With PBEsol ΔSCF on r2SCAN+rVV10 geometries, we obtain for a surface O atom (bonded to H and 3 Cu; 0.1 Å below the adsorbate-free surface's top heavy atom) beside reacted HBr (split into Br (on Cu) and H (on O)) on bare Cu2O(111) (coverage 0.81 per nm²) (remark: its lab check passed, but had no case like this; another termination may be more stable; the surface is metastable, as it has a lower form; includes a rearrangement of the slab; other products may be lower) a core-level O 1s binding energy (from the vacuum level of the adsorbate-free surface, calibrated to one measured line) of 538.00 eV and a core-level O 1s binding-energy shift (relative to the substrate's own line) of 1.99 eV.